Compound  Symmetry  Case  Functional  Result
GaInLi₃  R3m  (11-20) face, film thickness 4.5 Å  PBE  density of states within about 0.2 eV of the Fermi level 0.328 states/eV per atom
TaW  Cmmm  (100) surface, 11.1 Å film  r2SCAN  density of states within about 0.2 eV of the Fermi level 1.021 states/eV per atom
MoFeSi₂  P2₁  -  PW91  density of states within about 0.2 eV of the Fermi level 0.755 states/eV per atom; spin polarisation near the Fermi level -1.15 %; largest spin moment on one atom 0.707 μB
ZrTiN2  P4/mmm  -  PBEsol  density of states within about 0.2 eV of the Fermi level 0.401 states/eV per atom; mean Fermi velocity 7.560 10⁵ m/s